First-principles data

Formula, Space group, System, Method, Remark, Result, experiment
Ag3AsS2Te2, C2, on the lattice of Ag3SbS2Te2, HISS, -, calculated smallest direct gap 1.268 eV, -
Al2As2GaP, #156, "biaxial ε∥ = +2.4%, (0001) plane", DFT-HSE06, -, "calculated smallest direct gap 1.888 eV; energy relative to the unstrained cell 13.70 meV/atom; mean in-plane stress, positive in tension 4.040 GPa", -
ordered Sn0.125Si0.875, #35, -, rev-vdW-DF2, doubtful: the gap is so narrow that the bands may be crossed or inverted, calculated smallest direct gap 0.164 eV, -
BeCd2Te5Zn2, #160, -, AM05+U, -, calculated smallest direct gap 0.949 eV, -
BiLaNa2S4, #10, -, DD-r²SCANH, -, calculated smallest direct gap 3.321 eV, -
BiO4P, #88, at the lattice parameters of BiVO4, DFT-HSE06, -, calculated smallest direct gap 4.599 eV, -
chalcopyrite MgP2Sn, -, uniaxially strained by +3.6% along [110], DFT-PBEsol, -, calculated smallest direct gap 1.123 eV, -
Li3PS4, #121, -, DFT (LDA), -, calculated smallest direct gap 2.759 eV, -
OsTeTi, #216, -, DFT-HSE06, -, calculated smallest direct gap 1.249 eV, -
Fr2KScI6, Fm-3m, -, DFT-HSE06, -, calculated smallest direct gap 3.548 eV, -
SrCl2, P42/mnm, on the lattice of CaCl2, DFT-HSE06, -, calculated smallest direct gap 7.125 eV, unstrained SrCl2 (Fm-3m): band gap 7.5 eV
ordered Ba1.5Sr0.5Ag2S3, #8, -, OFR2, -, calculated smallest direct gap 1.520 eV, -